formula  space group  case  theory  remark  result
(110)-oriented cubic HgCo<sub>2</sub>Ti surface  #225  slab thickness = 8.6 Å  DFT (PBE)  -  DOS within ~0.2 eV of E<sub>F</sub> 0.983 states/eV per atom
rhombohedral NiCoSi<sub>4</sub>  #166  point defect Ni<sub>Si</sub><sup>0</sup> (4-fold site), 24-atom cell, chemical potentials of the pure elements  DFT (PBE)  -  E<sub>f</sub> 0.78 eV
(111)-oriented Cu3Au-type Ni<sub>3</sub>Mn surface  -  slab thickness = 6.1 Å  DFT (PBE)  -  net spin moment 1.32 Bohr magnetons per atom
tetragonal RbCsClI  #99  point defect V<sub>Rb</sub><sup>0</sup>, 32 atoms per supercell  r2SCAN meta-GGA  -  average outward displacement of the defect's nearest neighbors 0.105 Å; maximum host-atom displacement 0.753 Å
tetragonal ZnBiHf  #123  -  DFT (PBEsol)  -  unit-cell parameter a 3.234 Å; lattice parameter c 12.59 Å; mass density 11.42 g/cm^3; average nearest-neighbor distance 3.030 Å; minimum distance between any two atoms 2.849 Å
tetragonal TiHf<sub>2</sub>CN<sub>2</sub>  #139  -  DFT (PBE)  -  DOS within ~0.2 eV of E<sub>F</sub> 0.281 states/eV per atom
(11-20)-oriented CuPt-type GaAs<sub>0.5</sub>Sb<sub>0.5</sub> surface  -  slab thickness = 8.3 Å  DFT (PBE)  -  CBM depth below vacuum 3.92 eV
hexagonal Al<sub>3</sub>B<sub>3</sub>N<sub>3</sub>SbP<sub>2</sub>  #189  -  PBE+D3(BJ)  doubtful  DOS within ~0.4 eV of E<sub>F</sub> 0.056 states/eV per atom
cubic ordered Zn<sub>0.25</sub>Cd<sub>0.75</sub>O  #215  -  r2SCAN meta-GGA  -  V/N 15.0 Å^3/atom
hexagonal WTaS<sub>4</sub>  #187  point defect V<sub>S</sub><sup>0</sup> (next to 3 W), 24-atom cell, chemical potentials of the pure elements  optB88-vdW  doubtful: it includes the strain energy of another functional's geometry  E<sub>f</sub> 3.84 eV
Bi<sub>2</sub>CaBaS<sub>4</sub>F<sub>2</sub>  -  2D sheet  r2SCAN meta-GGA  -  CBM depth below vacuum 4.25 eV
TiTaCo6  P4/mmm  Hf substituting for Ta, 1 in 4  r2SCAN meta-GGA  -  DOS within ~0.4 eV of E<sub>F</sub> 0.927 states/eV per atom